Calculated properties

Formula & Case & Method & Remark & Result \\
\hline
reaction Ni(Me-amd)* → Ni* + Me-amd* on Si-terminated NiSi2(111) precovered with 5.2 CH3 per nm² & 1.15 nm² cell, Me-amd: N,N'-dimethylacetamidinate & RPBE//rev-vdW-DF2 & the barrier may be too high, as the path starts above the reactants' lowest state; the saddle has no imaginary mode on a rigid slab & intrinsic activation energy of the surface step, from the adsorbed reactant 1.55 eV; reverse activation barrier from the separately adsorbed products 1.13 eV; transition-state energy relative to that on the clean surface, both referenced to the gas phase 1.27 eV \\
the reaction H2O* → OH* + H* on Ru(0001) precovered with 1.3 cod per nm² & 1.59 nm² cell, cod: 1,5-cyclooctadiene & optB88-vdW//rev-vdW-DF2 & the same calculation in rev-vdW-DF2 missed its lab check on clean surfaces' barriers & intrinsic activation energy of the surface step, from the adsorbed reactant 0.74 eV; reverse activation barrier from the separately adsorbed products 1.22 eV \\
reaction Ru(dmbd)(CO)3* → Ru(dmbd)(CO)2* + CO* on Al-terminated RuAl(100) precovered with 6.2 CH3 per nm² & 1.61 nm² cell, dmbd: 2,3-dimethylbutadiene & rev-vdW-DF2 & this method missed its lab check on clean surfaces' barriers; the barrier may be too high, as the path starts above the reactants' lowest state; a lower path may have been missed; DFT didn't follow the whole path & intrinsic activation energy of the surface step, from the adsorbed reactant 1.28 eV; TS energy vs. gas-phase reactant 0.64 eV \\
cyclo[C(CH$_{2}$CH$_{3}$)(SiI)CHCHCHCH]* → EtCp* + SiI* on Co/Si-terminated CoSi$_{2}$(110) & - & optB88-vdW//rev-vdW-DF2 & the same calculation in rev-vdW-DF2 missed its lab check; the barrier may be too low, as DFT didn't follow the whole path & intrinsic activation energy of the surface step, from the adsorbed reactant 0.74 eV \\
reaction CH$_{3}$CH$_{2}$OH* → CH$_{3}$CHOH* + H* on Ir(111) precovered with 1.9 hfac per nm² & 1.61 nm² cell, hfac: hexafluoroacetylacetonate & rev-vdW-DF2 & this method missed its lab check on clean surfaces' barriers; the barrier may be too high, as the path starts above the reactants' lowest state & intrinsic activation energy of the surface step, from the adsorbed reactant 1.03 eV; reverse activation barrier from the separately adsorbed products 0.95 eV \\
elementary step H$_{2}$O* + * → OH* + H* on Rh(100) & - & RPBE//rev-vdW-DF2 & - & intrinsic activation energy of the surface step, from the adsorbed reactant 0.86 eV; TS energy vs. gas-phase reactant 0.75 eV \\
reaction Hf(NH3)Cp2Cl2* → HfCp2Cl2* + NH3* on Hf/N-terminated HfN(100) & - & r2SCAN+rVV10//rev-vdW-DF2 & the same calculation in rev-vdW-DF2 missed its lab check; only an estimate, as no saddle converged & intrinsic activation energy of the surface step, from the adsorbed reactant 0.16 eV \\
reaction AlI$_{3}$* → AlI$_{2}$* + I* on Al/Ni-terminated NiAl(110) with 2.4 dmap (1-dimethylamino-2-propoxide) per nm² preadsorbed & 1.64 nm² cell, dmap: 1-dimethylamino-2-propoxide & optB88-vdW//rev-vdW-DF2 & the same calculation in rev-vdW-DF2 missed its lab check on clean surfaces' barriers; it may split as it lands; the layer has a lower arrangement that the search missed; the saddle has no imaginary mode on a rigid slab & intrinsic activation energy of the surface step, from the adsorbed reactant 0.40 eV \\
NH$_{3}$* → NH$_{2}$* + H* on Al/Cu-terminated θ-CuAl$_{2}$(101) & - & rev-vdW-DF2 & this method missed its lab check & intrinsic activation energy of the surface step, from the adsorbed reactant 0.94 eV; TS energy vs. gas-phase reactant 0.09 eV \\
the reaction AlH(dmap)* → AlH* + dmap* on Al-terminated Ni2Al3(10-11) & dmap: 1-dimethylamino-2-propoxide & optB88-vdW//rev-vdW-DF2 & the same calculation in rev-vdW-DF2 missed its lab check; DFT didn't follow the whole path & intrinsic activation energy of the surface step, from the adsorbed reactant 0.95 eV \\
elementary step MoO$_{2}$Br$_{2}$* → MoO$_{2}$Br* + Br* on CO-covered Mo(321) with 7.2 preadsorbed CO per nm² & 1.11 nm² cell & RPBE//rev-vdW-DF2 & the layer rearranges into a higher form than its reference, and a lower one may exist; it may split as it lands; the saddle has no imaginary mode on a rigid slab & intrinsic activation energy of the surface step, from the adsorbed reactant 0.72 eV \\
elementary step CF$_{3}$* + * → CF$_{2}$* + F* on Pt(111) & - & optB88-vdW//rev-vdW-DF2 & the same calculation in rev-vdW-DF2 missed its lab check & intrinsic activation energy of the surface step, from the adsorbed reactant 0.82 eV \\